Calculated properties

Compound & Case & Functional & Remark & Thermochemical threshold energy at 0 K [eV] \\
\hline
gas-phase dissociative electron attachment e⁻ + MoEtCl4 → MoCl4 + C2H5⁻ & - & r²SCAN-D4//ωB97X-D3(BJ) & not checked against measurements & 1.31 \\
gas-phase ion-pair formation e⁻ + SiMe(OH)3 → SiMe(OH)2⁺ + OH⁻ + e⁻ & - & CCSD(T)//ωB97X-D3(BJ) & not checked against measurements & 10.41 \\
gas-phase ion-pair formation e⁻ + Co(CO)(NO)(SMe2) → Co(NO)(SMe2)⁻ + CO⁺ + e⁻ & - & ωB97M-V//ωB97X-D3(BJ) & not checked against measurements; spin-contaminated & 15.45 \\
reaction Ge(NCO)$_4$(g) + e⁻ → Ge(NCO)$_3$(g) + NCO⁺(g) + 2e⁻ & - & PBE0-D3(BJ)//ωB97X-D3(BJ) & not checked against measurements & 15.73 \\
formation of F⁻ and neutral ZrF$_3$(py) by DEA to ZrF$_4$(py) in the gas phase & py: pyridine & B2GP-PLYP-D3(BJ)//ωB97X-D3(BJ) & not checked against measurements & 3.33 \\
the gas-phase dissociative ionization e⁻ + SiFClBrI → SiFClBr⁺ + I + 2 e⁻ & - & r²SCAN-D4//ωB97X-D3(BJ) & not checked against measurements & 11.19 \\
the gas-phase dissociative ionization e⁻ + Se(CF3)2 → Se(CF3)⁺ + CF3 + 2 e⁻ & - & PBE0-D3(BJ)//ωB97X-D3(BJ) & not checked against measurements & 12.47 \\
Cl⁻ production by DEA to gas-phase IrCl2Br with IrClBr as the neutral fragment & - & B2GP-PLYP-D3(BJ)//ωB97X-D3(BJ) & not checked against measurements & -0.92 \\
the gas-phase ion-pair formation e⁻ + PH(OH) → P(OH)⁺ + H⁻ + e⁻ & - & PBE0-D3(BJ)//ωB97X-D3(BJ) & not checked against measurements & 10.98 \\
gas-phase dissociative ionization e⁻ + RuMeF2 → RuF2⁺ + CH3 + 2 e⁻ & - & r²SCAN-D4//ωB97X-D3(BJ) & not checked against measurements & 12.27 \\
the gas-phase dissociative electron attachment e⁻ + BOF2 → BOF⁻ + F & - & r²SCAN-D4//ωB97X-D3(BJ) & not checked against measurements & 3.24 \\
gas-phase ion-pair formation e⁻ + AsEt2 → AsEt⁻ + C2H5⁺ + e⁻ & - & CCSD(T)//ωB97X-D3(BJ) & not checked against measurements & 9.68 \\
reaction BiF$_3$(g) + e⁻ → BiF$_2$⁺(g) + F(g) + 2e⁻ & - & CCSD(T)//ωB97X-D3(BJ) & not checked against measurements & 13.08 \\
CoF$_2$⁻ formation by electron attachment to gas-phase CoF$_2$Cl with loss of a neutral chlorine atom & - & ωB97M-V//ωB97X-D3(BJ) & not checked against measurements & -0.08 \\
gas-phase dissociative attachment (e + RuF2(CO)2 → CO + RuF2(CO)⁻) & - & CCSD(T)//ωB97X-D3(BJ) & not checked against measurements; a ground state's spin is unsure & -1.61 \\
the gas-phase dissociative electron attachment e⁻ + ZnMe(NHtBu) → ZnMe + NHtBu⁻ & - & r²SCAN-D4//ωB97X-D3(BJ) & not checked against measurements & 2.54 \\
the gas-phase ion-pair formation e⁻ + ZnMePh → ZnPh⁺ + CH3⁻ + e⁻ & - & B2GP-PLYP-D3(BJ)//ωB97X-D3(BJ) & not checked against measurements & 10.18 \\
gas-phase dissociative electron attachment e⁻ + Co(EtCp)H → Co(EtCp) + H⁻ & - & r²SCAN-D4//ωB97X-D3(BJ) & not checked against measurements & 2.39 \\
reaction WF$_2$(g) + e⁻ → WF⁺(g) + F⁻(g) + e⁻ & - & r²SCAN-D4//ωB97X-D3(BJ) & not checked against measurements; a ground state's spin is unsure & 10.83 \\
GaBr⁻ formation by electron attachment to gas-phase GaBrI with loss of a neutral iodine atom & - & PBE0-D3(BJ)//ωB97X-D3(BJ) & not checked against measurements & 0.71 \\
the gas-phase dissociative electron attachment e⁻ + GaFCl2 → GaCl2 + F⁻ & - & B2GP-PLYP-D3(BJ)//ωB97X-D3(BJ) & not checked against measurements & 1.82 \\
the gas-phase dissociative ionization e⁻ + BiF → Bi + F⁺ + 2 e⁻ & - & ωB97M-V//ωB97X-D3(BJ) & not checked against measurements & 21.39 \\
reaction SF$_4$Cl(g) + e⁻ → SF$_4$⁺(g) + Cl(g) + 2e⁻ & - & CCSD(T)//ωB97X-D3(BJ) & not checked against measurements & 11.89 \\
gas-phase ion-pair formation e⁻ + BBr3(SMe2) → BBr2(SMe2)⁺ + Br⁻ + e⁻ & - & CCSD(T)//ωB97X-D3(BJ) & not checked against measurements & 6.33 \\